LDA on r2SCAN+rVV10 geometries gives a shorted capacitor of wurtzite Al0.67Sc0.33N (0001) between Ti-ended TiN(111) electrodes (8 cation planes thick, ordered alloy with zigzag chains of the rarer cation, rock-salt TiN strained to fit the film, abrupt single-domain model, with Pt in place of the metal of the electrode's first plane at its top interface) (remark: not checked against measurements; the electrode is strained by up to 5.6%; an electrode reconstructed; such voltages were far off in lab checks, mostly with the wrong sign) a built-in voltage (top electron barrier minus bottom, at zero displacement field) of 0.71 V. r2SCAN+rVV10 predicts that the reaction N2H4 → NHNH2* + H* (dissociative adsorption) on non-crystalline InGaZnO4 with an adsorbate-free surface (simulation cell of area 1.16 nm²) (remark: one patch of a glass that a learned potential made) has a H-O distance at the transition state (a bond that the reaction forms) of 1.17 Å, a N-In distance at the transition state (a bond that the reaction forms) of 2.38 Å, a H-N distance at the transition state (a bond that the reaction breaks) of 1.36 Å and a lower bound on the transition state's imaginary frequency of 907 cm-1. DLPNO-CCSD(T)/CBS//B3LYP-D4 plus ωB97M-V/SMD solvation with no outer waters and a literature proton hydration energy gives the aqueous equilibrium [Co(SO4)(H2O)5]⁺ ⇌ [Co(SO4)(OH)(H2O)4] + H⁺ (ligand, in any protonation state: sulfate) (remark: the same calculation in ωB97M-V/SMD missed its lab check; the method's mean absolute error on like measurements is 4.4 log units) a pKa at 25 °C of -1.1. LDA gives beryllium-doped Hf0.5Zr0.5O2 in the polar Pca2_1 phase, Be on 3.12% of cation sites with compensating V_O on 1.56% of O sites ((001)-oriented film at +2% epitaxial strain, biaxial, one Zr16Hf15BeO63 special quasirandom structure, uniform switching through the Pbcm phase, oxygen ions passing through the cation planes) (remark: the same calculation in r2SCAN+rVV10 missed its lab check; real films switch at far lower fields) an intrinsic coercive field from the path's steepest slope (forward) of 14.3 MV/cm and an intrinsic coercive field from the path's steepest slope (backward) of 13.9 MV/cm. ωB97M-V//ωB97X-D3(BJ) gives the reactant complex of the gas-phase protolysis NiCp2 + CH3SH → Ni(CH3S)Cp + CpH (triplet electronic state) (remark: not checked against measurements) an enthalpy at 298 K relative to the separated reactants of -9.6 kJ/mol. transition-state theory with Eckart tunneling on ωB97M-V//ωB97X-D3(BJ) predicts that the gas-phase reaction Rh(hfac)(CO) + CH3CH2I → Rh(C2H5)(hfac)I(CO) (hfac: hexafluoroacetylacetonate) (remark: this method missed its lab check on rates; overstated, as the saddle lies below the reactants; may be far slower at low pressure; backside and radical paths weren't searched) has a log10 of the rate constant in cm³ molecule⁻¹ s⁻¹ (100 °C, high-pressure limit) of -11.1, a log10 of the rate constant in cm³ molecule⁻¹ s⁻¹ (200 °C, high-pressure limit) of -12.0, a log10 of the rate constant in cm³ molecule⁻¹ s⁻¹ (300 °C, high-pressure limit) of -12.7 and a log10 of the rate constant in cm³ molecule⁻¹ s⁻¹ (400 °C, high-pressure limit) of -13.1. HSE06 predicts that an Y_Hf-Ti_Hf pair in o-HfO2 [Pca2_1] (charge 0, spin 1/2, about C1 symmetry, nucleus: Hf with 7 O at 2.04 to 2.22 Å, 3.19 Å from the atom with the most spin) (remark: hardly checked against measurements for such a metal; a lower, rearranged state exists; the electron may be partly the host's own; the isotropic part lacks core polarization) has an isotropic ¹⁷⁷Hf hyperfine coupling a of -5.48 MHz and an axial ¹⁷⁷Hf hyperfine coupling b (A∥ = a + 2b) of -0.19 MHz. r²SCAN gives Pd_Y in YAl3N4 [Cm] (ordered alloy) (remark: this charge state isn't settled) a Bader charge of the Pd atom (defect charge +1) of 0.76 e and a Bader charge of the Pd atom (defect charge 0) of 0.66 e.